{"compound": "clean Co(0001)", "system": "ordered monolayer of the phosphonic acid C11H23O3P (R-PO(OH)2 → RPO3H* + ½ H2, R = undec-10-enyl), 3.81 molecules per nm², 1 per cell", "method": "optB88-vdW on rev-vdW-DF2 geometries", "remark": "not checked against measurements; noisy by about 0.05 eV", "work function of the uncoated surface [eV]": 5.23}
{"compound": "clean Ru(0001)", "system": "ordered monolayer of the phosphonic acid C2H7O3P (R-PO(OH)2 → RPO3H* + ½ H2, R = ethyl), 3.97 molecules per nm², 1 per cell", "method": "optB88-vdW on rev-vdW-DF2 geometries", "remark": "not checked against measurements; noisy by about 0.05 eV", "work function of the uncoated surface [eV]": 5.32}
{"compound": "clean Cu(111)", "system": "ordered monolayer of the thiol C6H5F9S (R-SH → RS* + ½ H2, R = 1H,1H,2H,2H-perfluorohexyl), 3.04 molecules per nm², 1 per cell", "method": "r2SCAN+rVV10 on rev-vdW-DF2 geometries", "remark": "not checked against measurements", "work function of the uncoated surface [eV]": 4.94}
{"compound": "bare Ag(111)", "system": "ordered monolayer of the thiol C11H24S (R-SH → RS* + ½ H2, R = undecyl), 4.63 molecules per nm², 1 per cell", "method": "rev-vdW-DF2", "remark": "not checked against measurements", "work function of the uncoated surface [eV]": 4.77}
{"compound": "clean Mo(110)", "system": "ordered monolayer of the phosphonic acid C8H19O3P (R-PO(OH)2 → RPO3* + H2, R = octyl), 4.77 molecules per nm², 1 per cell", "method": "optB88-vdW on rev-vdW-DF2 geometries", "remark": "not checked against measurements; noisy by about 0.05 eV", "work function of the uncoated surface [eV]": 4.85}
{"compound": "bare W(110)", "system": "ordered monolayer of the phosphonic acid C8H19O3P (R-PO(OH)2 → RPO3H* + ½ H2, R = octyl), 3.54 molecules per nm², 1 per cell", "method": "optB88-vdW on rev-vdW-DF2 geometries", "remark": "not checked against measurements; noisy by about 0.05 eV", "work function of the uncoated surface [eV]": 5.06}
{"compound": "clean Au(111)", "system": "ordered monolayer of the thiol C10H5F17S (R-SH → RS* + ½ H2, R = 1H,1H,2H,2H-perfluorodecyl), 2.75 molecules per nm², 1 per cell", "method": "BEEF-vdW on rev-vdW-DF2 geometries", "remark": "not checked against measurements; without the herringbone reconstruction", "work function of the uncoated surface [eV]": 5.37}
{"compound": "bare TiN(100) surface", "system": "ordered monolayer of the phosphonic acid C18H39O3P (R-PO(OH)2 → RPO3* + H2, R = octadecyl), 4.48 molecules per nm², 2 per cell", "method": "optB88-vdW on rev-vdW-DF2 geometries", "remark": "not checked against measurements; noisy by about 0.05 eV", "work function of the uncoated surface [eV]": 3.19}